{"formula": "amorphous InGaO_x (In/Ga = 2/1)", "case": "defect-free", "xc": "r2SCAN with semicore states", "remark": "such values missed their lab check; a learned potential made the glass", "mean size of the quadrupole coupling C_Q of ⁷¹Ga (highest of 8 quenched samples) [MHz]": 21.1, "scatter (1σ) of the mean size of the quadrupole coupling C_Q of ⁷¹Ga (over 8 quenched samples) [MHz]": 1.6}